{"compound": "interfacial P at coincident Cu(001)/TiN(001)", "system": "solute coverage 1 atom per 0.83 nm², 13:9 coincidence cell, 33.7° rotation, TiN strained 1.5% and 1.5%", "method": "r²SCAN", "remark": "not checked against measurements; an idealized interface, with no sites tried inside the TiN", "segregation energy from a substitutional site in bulk Cu (negative if bound) (most stable site) [eV]": -1.02}
{"compound": "amorphous Ga-Zn oxide (Ga:Zn = 2:1)", "system": "O atom (bonded to 2 Ga and 1 Zn; 3.38 Å from the defect) at interstitial H (charge -1; as a hydroxyl; nearest metals Zn at 2.3 Å, Ga at 2.4 Å, Zn at 2.9 Å, Ga at 2.9 Å and Ga at 3.1 Å)", "method": "r²SCAN", "remark": "not checked against measurements; a learned potential made the glass; metals trap two of the electrons; includes a lasting rearrangement of the glass; without the cell's charged background, about 0.2 eV higher per unit of positive charge; with the core hole its sign may differ", "initial-state O 1s binding-energy shift (relative to its element's mean in the defect-free film) [eV]": -0.81, "initial-state O 1s binding-energy shift (relative to the same atom without the defect) [eV]": -0.83}
{"compound": "bare monoclinic HfO2(001)", "system": "C atom (bonded to O, and to O and Hf of the surface) of intact adsorbed CO, coverage 0.95 per nm²", "method": "r2SCAN on r2SCAN+rVV10 geometries", "remark": "the surface is metastable, as it has a lower form; a bond of the surface opens; less sure, as electrons probably drifted into a level that the hole pulls down", "Bader charge of C (with the core hole, counting its charge) [e]": 0.49, "adsorbate's gain of Bader electrons with the core hole (which overstates the charge transfer)": 1.04}
{"compound": "second transition state in the aqueous cleavage of the Si-O bond of Si(NH2)3-OSiH3 (a cluster model of silicon oxynitride) by HO2⁻ (keeping its O-O bond)", "system": "3 further explicit waters, etchant at 1 mol/L, associative path; at this point: H transfer", "method": "B3LYP-D4/C-PCM", "Si-O distance (bond to the leaving group) [Å]": 1.815, "magnitude of the imaginary frequency [cm-1]": 939}
{"compound": "CH2CH2CH2CH2CH2CH2 ring adsorbed on Pt(111)", "method": "RPBE//rev-vdW-DF2", "remark": "the same calculation in rev-vdW-DF2 missed its lab check", "adsorption energy (negative if bound) [eV]": 0.33, "formation energy (against CH4(g) and H2(g)) [eV]": 5.05}
{"compound": "Co", "space_group": "Fm-3m", "system": "Ti_Co + N_i defect complex, supercell of 108 sites, pair distance 1.93 Å, 4 shared host neighbours, N with 5 neighbouring Co", "method": "PBEsol on rescaled r2SCAN geometries", "remark": "not checked against measurements", "binding energy (positive if they attract) [eV]": 0.113}
{"compound": "bare molybdenum (110) substrate", "system": "band of the C-H stretch of CH2 bonded to C and two Mo (the higher in wavenumber of 2 such; one mode per cell) at the reacting site after the step Et* → CH2=CH2* + H* (earlier: Et is adsorbed alone), 1.1 nm² per periodic cell", "method": "GGA-PBEsol", "remark": "not checked against measurements; the product may have lower forms", "infrared intensity (per cell, field normal to the surface) [km/mol]": 0.4}
{"compound": "threefold-coordinated N with a dangling bond (bonded to three Ga) near the Al2SiO5/GaN(0001) interface", "system": "1.1 Å into the GaN from interface 2, the N face, (000-1), of GaN against Al2SiO5, total charge 0, reaction: N• + H2 → N-H + H", "method": "RPBE", "remark": "one path at one site in one model; not checked against measurements", "reaction energy from separated reactants to separated products [eV]": 0.02}
{"compound": "BeO", "space_group": "P6_3mc", "system": "wurtzite, uniaxial tension along [2-1-10], all other stress components relaxed", "method": "r²SCAN", "remark": "this method missed its lab check; in r2SCAN an instability sets in before the peak", "ideal tensile strength (first peak of the true stress) [GPa]": 45.7, "ratio of the ideal strength to the Young's modulus": 0.111}
{"compound": "single-layer h-BN", "system": "reaction ZnEt2 → ZnEt* + Et* (dissociative adsorption), A_cell = 1.35 nm²", "method": "r2SCAN+rVV10", "remark": "not checked against measurements", "adsorption energy before reaction (negative if bound) [eV]": -0.49, "reaction energy (from the separated reactants to the product) [eV]": 0.81}
{"compound": "diamond(100)-(2×1) with F on both atoms of every dimer, one each", "system": "etch step H(g) → H (on its neighbour C), with the surface's C-C parted (the first reaction of H• near the C-C back bond of (*C)2(*CF)CF), 1.01 nm² slab cell", "method": "RPBE//r2SCAN+rVV10", "remark": "r2SCAN+rVV10 missed its lab check on barriers; a higher saddle may lie on the way; another bond may react more easily; semilocal DFT tends to lower or remove radicals' barriers", "activation barrier (from the adsorbed state) [eV]": 1.72, "transition-state energy (relative to the separated reactants) [eV]": 1.74, "reverse barrier [eV]": 0.83}
{"compound": "α-cristobalite SiO2(101) with 4.9 single silanols per nm²", "system": "band of the O-H stretch of weakly hydrogen-bonded OH bonded to Si (the higher in wavenumber of 2 such; one mode per cell) at the reacting site before the step O-HfI3* + H2S → O-HfI2(SH)* + HI (earlier: HfI4 binds at O-H and loses I as HI), 1.6 nm² cell", "method": "GGA-PBEsol", "remark": "not checked against measurements", "infrared intensity (per cell, field normal to the surface) [km/mol]": 1.1}
{"compound": "amorphous indium zinc oxide with an atomic In:Zn ratio of 1:2", "system": "Zn atom (bonded to 4 O; 3.22 Å from the defect) (the lower in shift of 2 such) at an O vacancy (charge 0; the missing O was bonded to 2 In and 2 Zn; nearest metals In at 1.7 Å, Zn at 2.1 Å, Zn at 2.4 Å, In at 2.6 Å and Zn at 3.2 Å)", "method": "r²SCAN", "remark": "not checked against measurements; a learned potential made the glass; it may ionize in a larger cell; with the core hole its sign may differ", "initial-state Zn 1s binding-energy shift (relative to its element's mean in the defect-free film) [eV]": 0.18, "initial-state Zn 1s binding-energy shift (relative to the same atom without the defect) [eV]": -0.01}
{"compound": "breaking of the Si–N bond by two molecules of aqueous HF in a Si(NH2)(OH)2-N(SiH3)2 cluster representing silicon nitride", "system": "1 M pre-complexed etchant, +3 explicit H2O, associative route", "method": "PBE0-D3(BJ)/SMD//B3LYP-D4", "remark": "this method missed its lab check", "Gibbs energy of the reactant complex relative to the separated reactants (25 °C) [kJ/mol]": -15.3, "Gibbs energy of the first transition state relative to the separated reactants (Si-F forms, 25 °C) [kJ/mol]": 13.1, "Gibbs energy of the first intermediate relative to the separated reactants (adduct, 25 °C) [kJ/mol]": -22.7, "Gibbs energy of the second transition state relative to the separated reactants (Si-F forms and H transfer, 25 °C) [kJ/mol]": 13.3, "Gibbs energy of the second intermediate relative to the separated reactants (adduct, 25 °C) [kJ/mol]": -3.6, "Gibbs energy of the third transition state relative to the separated reactants (2 H transfers, 25 °C) [kJ/mol]": -2.7}
{"compound": "lone platinum (Pt) atom on free-standing pristine monolayer 1H-WSe2, lattice stretched 6% in both in-plane directions", "system": "activated state for permeation through the membrane", "method": "r2SCAN+rVV10", "deformation energy of the sheet [eV]": 4.26}
{"compound": "amorphous indium gallium oxide with an atomic In:Ga ratio of 2:1", "system": "In atom (neighbours O at 2.01, 2.09, 2.10, 2.17 and 2.63 Å; nearest metal Ga at 3.07 Å), defect-free, melt-quenched sample 8", "method": "r²SCAN", "remark": "not checked against measurements; a learned potential made the glass", "initial-state In 1s binding-energy shift (relative to its element's mean in the defect-free film) [eV]": 0.58}
{"compound": "coplanar Te_S–V_S defect pair in 2D 2H-WS2 (free-standing monolayer)", "method": "r2SCAN+rVV10", "remark": "a lower bound, as the guest's own compounds aren't counted; not checked against measurements", "formation energy when neutral (W-rich, with Te from solid Te) [eV]": 1.86, "formation energy when neutral (S-rich, with Te from solid Te) [eV]": 4.41}
{"compound": "SiH4* dissociation to SiH3* + H* on the (10-12) face of Si-terminated NbSi2 carrying 3.9 N(CH3)2 per nm²", "system": "slab cell with a surface area of 1.53 nm²", "method": "rev-vdW-DF2", "remark": "this method missed its lab check on clean surfaces' barriers; the layer rearranges into a higher form than its reference, and a lower one may exist; any barrier to entering the layer is left out", "energy of the transition state relative to the gas-phase reactant [eV]": -0.30}
{"compound": "CHNH* on Al-terminated NiAl(100)", "method": "RPBE//rev-vdW-DF2", "remark": "the same calculation in rev-vdW-DF2 missed its lab check", "formation energy (against CH4(g), NH3(g) and H2(g)) [eV]": 0.56}
{"compound": "GaN", "space_group": "P6_3mc", "system": "(10-10) cleavage through a layer of interstitial H, B4 structure, planar density of hydrogen atoms 3.02/nm², equivalent to 1 in 2 primitive cells of the plane, zero net cell charge, atomic layers 1.84 Å apart at the cleavage plane, each half ending in Ga and N", "method": "r2SCAN+rVV10 on r2SCAN geometries", "remark": "not checked against measurements", "change in the relaxed work of separation per H atom (its segregation energy from the crystal to the new surface, negative if it embrittles) [eV]": -3.55, "relative change in the relaxed work of separation (from the pure crystal's) [%]": -41.7, "relaxed work of separation (both faces together) [J/m²]": 2.41}
{"compound": "interstitial-type C defect near the boundary of non-crystalline HfO2 on non-crystalline In3GaZn2O8", "system": "0.9 Å into the amorphous In3GaZn2O8 from interface 2, bonded to 3 O at charge +4, bonded to 1 In + 2 O at charge +2", "method": "HISS", "remark": "one site in one model; shallow levels aren't counted; includes a wider rearrangement of the stack; its depth differs with its charge", "stable charge across the gap of amorphous In3GaZn2O8 [e]": 4}
{"compound": "interstitially incorporated Bi in amorphous Ru50Ti50", "system": "inserted into the largest voids, then relaxed, average over sites", "method": "r²SCAN", "remark": "not checked against measurements; a learned potential made the glass; other atoms move most in some hops", "solution energy at the easiest hop's saddle (against bulk Bi) [eV]": 2.20}
{"compound": "4H-SiC", "space_group": "P63mc", "system": "Cl on C's site next to interstitial H, on the hexagonal site of C, net spin 1 μB at charge +1 and 0 μB at charge 0, in a metastable form at charge +1", "method": "DD-r2SCAN", "remark": "such values missed their lab check", "emission width at 0 K (electron capture at charge +1) [eV]": 0.33, "emission width at 0 K (hole capture at charge 0) [eV]": 0.49}
{"compound": "Pca2₁ ZrO2 with 3.12% La on cation sites and 1.56% H on anion sites", "system": "σ = 0, single SQS configuration, Zr31LaO63H", "method": "DFT-LDA", "mean static permittivity (at fixed strain)": 24.7, "static permittivity along the long axis a (at fixed strain)": 21.3, "static permittivity along b (at fixed strain)": 26.7, "static permittivity along the polar axis c (at fixed strain)": 26.0}
{"compound": "Ga dangling bond (backed by two As and one O) with added SH near the interface of Al2O3 on cation-terminated In0.5Ga0.5As(001)", "system": "interface 1 (cation-terminated upper (001) face of In0.5Ga0.5As under Al2O3), 0.4 Å into In0.5Ga0.5As", "method": "r²SCAN", "remark": "one site in one model; the site was built around H, so may be tight; a lower structure may be missing; not checked against measurements", "binding energy (positive if bound) relative to a free SH radical (charge 0 before and after) [eV]": 3.14, "binding energy (positive if bound) relative to a free SH radical (Fermi level at the VBM of In0.5Ga0.5As) [eV]": 2.58, "binding energy (positive if bound) relative to a free SH radical (Fermi level at mid-gap of In0.5Ga0.5As) [eV]": 2.68, "binding energy (positive if bound) relative to a free SH radical (Fermi level at the CBM of In0.5Ga0.5As) [eV]": 2.77}
{"compound": "substrate-free HfO2 film 6 cation layers thick, cut parallel to the (001) plane of the monoclinic P21/c crystal", "system": "2x1 cell, bare film, Al-doped at 2 Hf sites with 1 O vacancy, cell area 53 Å², dopants in the 2nd cation layer", "method": "r2SCAN+rVV10", "remark": "not checked against measurements", "mean change on doping in the bond vectors of cation layer 1 (counted from the face near the dopants) [Å]": 1.11, "mean change on doping in the bond vectors of cation layer 2 (counted from the face near the dopants) [Å]": 0.67, "mean change on doping in the bond vectors of cation layer 3 (counted from the face near the dopants) [Å]": 0.11, "mean change on doping in the bond vectors of cation layer 4 (counted from the face near the dopants) [Å]": 0.04, "mean change on doping in the bond vectors of cation layer 5 (counted from the face near the dopants) [Å]": 0.02, "mean change on doping in the bond vectors of cation layer 6 (counted from the face near the dopants) [Å]": 0.01}
{"compound": "BCl3 adsorbed on bare monoclinic ZrO2(001)", "system": "coverage 0.93 per nm², intact", "method": "ωB97M-V//r2SCAN+rVV10", "remark": "not checked against measurements; the surface is metastable, as it has a lower form; at best metastable, as a reacted form is lower in r2SCAN+rVV10; a bond of the surface opens", "adsorption energy (negative if bound) [eV]": -3.20}
{"compound": "dangling bond on a C atom bonded to three C, near the interface of SiO2 on diamond(111)", "system": "0.9 Å into the diamond from interface 1", "method": "HSE", "remark": "one site in one model", "net spin moment (charge state -1) [μB]": 0.00, "length of the C atom's shortest bond, to C (charge state -1) [Å]": 1.495, "intrinsic atomic orbital (IAO) charge of the C atom (charge state -1) [e]": -0.45}
{"compound": "beta-Ga2O3", "system": "(Ti(Ga)–Li(Ga)) defect complex, spin-3/2 complex with charge +2 and roughly Cs symmetry, on one Ga site with 4 bonds to O averaging 1.84 Å and another with 6 averaging 2.00 Å", "method": "DD-PBE0 on HSE06 geometries", "remark": "the ground state is unsure", "net spin on all the Ga atoms [electrons]": -0.06, "net spin on all the Li atoms [electrons]": -0.01, "net spin on all the O atoms [electrons]": 3.06, "net spin on all the Ti atoms [electrons]": 0.00}
{"compound": "AlOs", "space_group": "Pm-3m", "system": "platinum impurity atoms dissolved, rich limits from the elemental reference phases or the onset of spontaneous vacancy formation, neglecting secondary compound phases", "method": "optB86b-vdW on r2SCAN geometries", "remark": "the same calculation in r2SCAN missed its lab check; this route is in doubt", "equilibrium activation energy of diffusion by Os vacancies, from its most stable site (Os-rich) [eV]": 4.17, "equilibrium activation energy of diffusion by Al vacancies, from its most stable site (Os-rich) [eV]": 8.17, "equilibrium activation energy of diffusion by Os vacancies, from its most stable site (Al-rich) [eV]": 3.44, "equilibrium activation energy of diffusion by Al vacancies, from its most stable site (Al-rich) [eV]": 10.38}
{"compound": "NbC", "space_group": "Fm-3m", "system": "rhodium impurity atoms dissolved, rich limits from the elemental reference phases or the onset of spontaneous vacancy formation, neglecting secondary compound phases", "method": "optB86b-vdW on r2SCAN geometries", "remark": "not checked against measurements; this route is in doubt", "equilibrium activation energy of diffusion as an interstitial, from its most stable site (Nb-rich) [eV]": 6.33, "equilibrium activation energy of diffusion as an interstitial, from its most stable site (C-rich) [eV]": 6.45}
{"compound": "GaN:Zr (P6_3mc, N_Zr = 6.1×10²⁰ cm⁻³, substitutional on 1.39% of the Ga sublattice)", "system": "regularly spaced neutral dopants, constrained to the pristine r2SCAN cell, no SO coupling", "method": "TASK on r2SCAN geometries", "remark": "the same calculation in HSE06 missed its lab check", "optical effective mass along c (undoped host with as many electrons in rigid bands) [m_e]": 0.333, "optical effective mass perpendicular to c (undoped host with as many electrons in rigid bands) [m_e]": 0.379}